Calculated properties

| compound | case | functional | remark | E_B(Ru 3d5/2) (E_F = 0, calibrated to one experimental line) [eV] | Ru 3d5/2 relative binding energy (substrate line set to zero) [eV] | initial-state Ru 3d5/2 chemical shift referenced to the substrate signal [eV] | screening component of the substrate-referenced ruthenium 3d5/2 binding-energy shift [eV] |
|---|---|---|---|---|---|---|---|
| pristine ruthenium (0001) substrate | surface Ru atom (bonded to 9 Ru, and to Hf of the adsorbate; level with the adsorbate-free surface's top heavy atom) beside intact adsorbed HfI4, coverage 0.99 per nm² | r2SCAN ΔSCF on r2SCAN+rVV10 geometries | its lab check passed, but had no case like this; partly dissociated, with a bond stretched by over 18% | 279.44 | -0.55 | -0.60 | 0.05 |